First-principles data

- quartz (SiO$_2$) (P3$_2$21), $\mathrm{C_{Si}}$: r²SCAN number of unpaired electrons in the +1 charge state 1, number of unpaired electrons in the 0 charge state 0.0, number of unpaired electrons in the -2 charge state 0.0
- 4H-SiC (P63mc), Ag on Si's site, on the 2b site with 4 C neighbours at a mean 1.89 Å: r²SCAN (remark: the spin is unsure) number of unpaired electrons in the +1 charge state 2, number of unpaired electrons in the 0 charge state 3, number of unpaired electrons in the -1 charge state 2, number of unpaired electrons in the -2 charge state 1, number of unpaired electrons in the -3 charge state 0.0, m$_{loc}$(Ag), q = 0, PAW-sphere projection 0.45 μB
- monoclinic HfO$_2$ (P2$_1$/c), $\mathrm{Au_{i}}$: r²SCAN (remark: the spin is unsure; a lower state may be missing) number of unpaired electrons in the +3 charge state 0.0, number of unpaired electrons in the +2 charge state 1, number of unpaired electrons in the +1 charge state 0.0, number of unpaired electrons in the -1 charge state 0.0, m$_{loc}$(Au), q = +2, PAW-sphere projection 0.42 μB
- cubic perovskite TiSrO$_3$, $\mathrm{Zn_{Ti}}$: r²SCAN number of unpaired electrons in the 0 charge state 0.0, number of unpaired electrons in the -1 charge state 1, number of unpaired electrons in the -2 charge state 0.0
- zinc-blende Ge$_{0.5}$Si$_{0.5}$, $\mathrm{La_{Ge}}$: r²SCAN number of unpaired electrons in the +1 charge state 0.0, number of unpaired electrons in the 0 charge state 1, number of unpaired electrons in the -1 charge state 0.0, m$_{loc}$(La), q = 0, PAW-sphere projection 0.07 μB
- CuAu-ordered GaAlAs2 (P-4m2), Cu on Al's site, an ordered alloy: r²SCAN (remark: the spin is unsure) number of unpaired electrons in the 0 charge state 2, number of unpaired electrons in the -1 charge state 1, number of unpaired electrons in the -2 charge state 0.0, m$_{loc}$(Cu), q = 0, PAW-sphere projection 0.32 μB
- cubic Y$_2$O$_3$, $\mathrm{Au_{i}}$: r²SCAN (remark: the spin is unsure; a lower state may be missing; the guest may have taken a host atom's site) number of unpaired electrons in the -1 charge state 0.0
- alpha-Al$_2$O$_3$ (R$\bar{3}$c), $\mathrm{Hf_{Al}}$: r²SCAN (remark: the spin is unsure) number of unpaired electrons in the +1 charge state 0.0, number of unpaired electrons in the 0 charge state 1, number of unpaired electrons in the -1 charge state 0.0, number of unpaired electrons in the -2 charge state 1, m$_{loc}$(Hf), q = 0, PAW-sphere projection 0.62 μB, m$_{loc}$(Hf), q = -2, PAW-sphere projection 0.52 μB
- C (Fd-3m), Pd on C's site: r²SCAN (remark: the spin is unsure) number of unpaired electrons in the +2 charge state 0.0, number of unpaired electrons in the +1 charge state 1, number of unpaired electrons in the -2 charge state 2, m$_{loc}$(Pd), q = +1, PAW-sphere projection 0.33 μB, m$_{loc}$(Pd), q = -2, PAW-sphere projection 0.69 μB
- AlSb (F$\bar{4}$3m), $\mathrm{As_{i}}$: r2SCAN+rVV10 (remark: the spin is unsure; a lower state may be missing) number of unpaired electrons in the +1 charge state 0.0, number of unpaired electrons in the 0 charge state 1, number of unpaired electrons in the -1 charge state 0.0, m$_{loc}$(As), q = 0, PAW-sphere projection 0.12 μB
- tetragonal ZrO$_2$, $\mathrm{Mn_{Zr}}$: r²SCAN number of unpaired electrons in the +3 charge state 0.0, number of unpaired electrons in the +2 charge state 1, number of unpaired electrons in the +1 charge state 2, number of unpaired electrons in the 0 charge state 3, number of unpaired electrons in the -1 charge state 4, number of unpaired electrons in the -2 charge state 5
- cubic GaAs, $\mathrm{C_{i}}$: r²SCAN (remark: the spin is unsure; a lower state may be missing) number of unpaired electrons in the +1 charge state 1, number of unpaired electrons in the -1 charge state 1, m$_{loc}$(C), q = +1, PAW-sphere projection 0.39 μB, m$_{loc}$(C), q = -1, PAW-sphere projection 0.38 μB
- rutile SnO$_2$ (P4$_2$/mnm), $\mathrm{Cu_{i}}$: r²SCAN (remark: the spin is unsure; a lower state may be missing) number of unpaired electrons in the +2 charge state 1, number of unpaired electrons in the +1 charge state 0.0, m$_{loc}$(Cu), q = +2, PAW-sphere projection 0.62 μB
- cuprite Cu$_2$O, $\mathrm{Ta_{Cu}}$: r²SCAN (remark: the spin is unsure) number of unpaired electrons in the +3 charge state 1, number of unpaired electrons in the 0 charge state 2, number of unpaired electrons in the -1 charge state 1, number of unpaired electrons in the -2 charge state 0.0, m$_{loc}$(Ta), q = +3, PAW-sphere projection 0.27 μB, m$_{loc}$(Ta), q = 0, PAW-sphere projection 0.66 μB
- TiZrPb$_2$O$_6$ (R3m), $\mathrm{Cu_{Pb}}$, Wyckoff 3a site, 9-fold coordinated by O, mean neighbour distance 2.77 Å: r²SCAN (remark: the spin is unsure) number of unpaired electrons in the +1 charge state 0.0, number of unpaired electrons in the 0 charge state 1, number of unpaired electrons in the -1 charge state 0.0, m$_{loc}$(Cu), q = 0, PAW-sphere projection 0.58 μB
- cubic Sc$_2$O$_3$, $\mathrm{Cu_{i}}$: r²SCAN (remark: the spin is unsure; a lower state may be missing) number of unpaired electrons in the +3 charge state 2, number of unpaired electrons in the +2 charge state 1, number of unpaired electrons in the +1 charge state 0.0, m$_{loc}$(Cu), q = +3, PAW-sphere projection 0.78 μB, m$_{loc}$(Cu), q = +2, PAW-sphere projection 0.54 μB
- wurtzite CdSe, $\mathrm{Ta_{Cd}}$: r2SCAN+rVV10 (remark: the spin is unsure) number of unpaired electrons in the +3 charge state 0.0, number of unpaired electrons in the +2 charge state 1, number of unpaired electrons in the +1 charge state 2, m$_{loc}$(Ta), q = +2, PAW-sphere projection 0.66 μB, m$_{loc}$(Ta), q = +1, PAW-sphere projection 1.28 μB
- cubic Dy$_2$O$_3$, $\mathrm{N_{i}}$: r²SCAN (remark: the spin is unsure; a lower state may be missing; 4f moments left out) number of unpaired electrons in the +3 charge state 0.0, number of unpaired electrons in the +2 charge state 1, number of unpaired electrons in the 0 charge state 1, number of unpaired electrons in the -1 charge state 0.0, m$_{loc}$(N), q = +2, PAW-sphere projection 0.45 μB, m$_{loc}$(N), q = 0, PAW-sphere projection 0.41 μB
- B-Nb$_2$O$_5$, $\mathrm{Cr_{Nb}}$: r²SCAN number of unpaired electrons in the +1 charge state 0.0, number of unpaired electrons in the 0 charge state 1, number of unpaired electrons in the -1 charge state 2, number of unpaired electrons in the -2 charge state 3, m$_{loc}$(Cr), q = 0, PAW-sphere projection 1.06 μB, m$_{loc}$(Cr), q = -1, PAW-sphere projection 1.86 μB
- Ge-I, $\mathrm{O_{Ge}}$: r²SCAN number of unpaired electrons in the 0 charge state 0.0, number of unpaired electrons in the -1 charge state 1, number of unpaired electrons in the -2 charge state 0.0, m$_{loc}$(O), q = -1, PAW-sphere projection 0.04 μB
- h-BN (P6$_3$/mmc), $\mathrm{Cl_{i}}$: r2SCAN+rVV10 (remark: the spin is unsure; a lower state may be missing) number of unpaired electrons in the +1 charge state 0.0, number of unpaired electrons in the 0 charge state 1, number of unpaired electrons in the -1 charge state 0.0, m$_{loc}$(Cl), q = 0, PAW-sphere projection 0.36 μB
- rhombohedral YOF (R$\bar{3}$m), $\mathrm{Si_{F}}$: r²SCAN number of unpaired electrons in the +5 charge state 0.0, number of unpaired electrons in the +3 charge state 0.0, number of unpaired electrons in the +1 charge state 0.0, number of unpaired electrons in the 0 charge state 1, number of unpaired electrons in the -1 charge state 0.0, number of unpaired electrons in the -2 charge state 1
- ordered Hf$_{0.5}$Zr$_{0.5}$O$_2$ (P$\bar{1}$), $\mathrm{Al_{Zr}}$, atomically ordered alloy: r²SCAN number of unpaired electrons in the +1 charge state 0.0, number of unpaired electrons in the 0 charge state 1, number of unpaired electrons in the -1 charge state 0.0
- PbZrO3 (Pbam), Mg on Zr's site: r²SCAN number of unpaired electrons in the -1 charge state 1, number of unpaired electrons in the -2 charge state 0.0